At the r²SCAN+rVV10 level, orthorhombic BaPRhSr (space group Amm2, no. 38) shows a modulus of rigidity of 19.1 GPa, an E of 51.0 GPa, a Poisson coefficient of 0.34, a density of 5.62 g/cm3, a bulk modulus of 51.6 GPa and a universal anisotropic index of 1.0.
At the r2SCAN meta-GGA level, rhombohedral Ca3MgPt8 (space group R3m, no. 160) shows a modulus of rigidity of 63.8 GPa, an E of 168 GPa, a Poisson coefficient of 0.32, a density of 12.9 g/cm3, a bulk modulus of 154 GPa and a universal anisotropic index of 0.27.
According to r2SCAN meta-GGA, orthorhombic AlIr2Y2 (space group Immm, no. 71) has a modulus of rigidity of 44.2 GPa, an E of 119 GPa, a Poisson coefficient of 0.35, a density of 9.70 g/cm3, a bulk modulus of 130 GPa and a universal anisotropic index of 1.2.
According to r2SCAN meta-GGA, hexagonal Ga2La6Pd (space group P-62m, no. 189) has a modulus of rigidity of 16.2 GPa, an E of 43.8 GPa, a Poisson coefficient of 0.35, a density of 6.70 g/cm3, a bulk modulus of 48.7 GPa and a universal anisotropic index of 1.3.
At the r2SCAN meta-GGA level, tetragonal AgRh4Zn5 (space group P4/mmm, no. 123) shows a modulus of rigidity of 70.8 GPa, an E of 186 GPa, a Poisson coefficient of 0.31, a density of 10.2 g/cm3, a bulk modulus of 168 GPa and a universal anisotropic index of 0.78.
According to r2SCAN meta-GGA, orthorhombic Al6FeRh5 (space group Immm, no. 71) has a modulus of rigidity of 126 GPa, an E of 313 GPa, a Poisson coefficient of 0.24, a density of 7.85 g/cm3, a bulk modulus of 202 GPa and a universal anisotropic index of 0.01.
At the r2SCAN meta-GGA level, tetragonal GaRh4Zn3 (space group P4/mmm, no. 123) shows a modulus of rigidity of 91.7 GPa, an E of 239 GPa, a Poisson coefficient of 0.30, a density of 10.6 g/cm3, a bulk modulus of 202 GPa and a universal anisotropic index of 0.33.
According to r²SCAN+rVV10, hexagonal As3BiY4 (space group P63/mmc, no. 194) has a modulus of rigidity of 49.5 GPa, an E of 122 GPa, a Poisson coefficient of 0.24, a density of 6.29 g/cm3, a bulk modulus of 77.2 GPa and a universal anisotropic index of 0.31.
At the r2SCAN meta-GGA level, monoclinic Ag2Sc8Sn (space group C2/m, no. 12) shows a modulus of rigidity of 34.2 GPa, an E of 87.8 GPa, a Poisson coefficient of 0.28, a density of 4.64 g/cm3, a bulk modulus of 67.5 GPa and a universal anisotropic index of 0.59.
According to r²SCAN+U, cubic CaCr2Cu3O12Sb2 (space group Pn-3, no. 201) has a modulus of rigidity of 112 GPa, an E of 285 GPa, a Poisson coefficient of 0.27, a density of 6.17 g/cm3, a bulk modulus of 210 GPa and a universal anisotropic index of 0.12.
At the r²SCAN+U level, monoclinic Cr2GeO8Sn (space group C2/m, no. 12) shows a modulus of rigidity of 117 GPa, an E of 299 GPa, a Poisson coefficient of 0.27, a density of 5.77 g/cm3, a bulk modulus of 214 GPa and a universal anisotropic index of 1.7.
At the r2SCAN meta-GGA level, tetragonal Al4Ni2ZnZr (space group I4/mmm, no. 139) shows a modulus of rigidity of 87.4 GPa, an E of 214 GPa, a Poisson coefficient of 0.22, a density of 5.51 g/cm3, a bulk modulus of 130 GPa and a universal anisotropic index of 0.05.
At the r2SCAN meta-GGA level, orthorhombic RhSbY (space group Pnma, no. 62) shows a modulus of rigidity of 45.6 GPa, an E of 121 GPa, a Poisson coefficient of 0.33, a density of 8.19 g/cm3, a bulk modulus of 118 GPa and a universal anisotropic index of 0.40.
According to r2SCAN meta-GGA, hexagonal Rh2Ti3Zn3 (space group P-62m, no. 189) has a modulus of rigidity of 55.0 GPa, an E of 146 GPa, a Poisson coefficient of 0.33, a density of 7.35 g/cm3, a bulk modulus of 141 GPa and a universal anisotropic index of 0.04.
According to r2SCAN meta-GGA, tetragonal MgMnSc2 (space group P4/mmm, no. 123) has a modulus of rigidity of 32.6 GPa, an E of 82.0 GPa, a Poisson coefficient of 0.26, a density of 3.28 g/cm3, a bulk modulus of 56.4 GPa and a universal anisotropic index of 1.8.
At the r²SCAN+U level, trigonal FeIrO6Sr (space group P312, no. 149) shows a modulus of rigidity of 41.6 GPa, an E of 110 GPa, a Poisson coefficient of 0.32, a density of 5.85 g/cm3, a bulk modulus of 94.0 GPa and a universal anisotropic index of 1.0.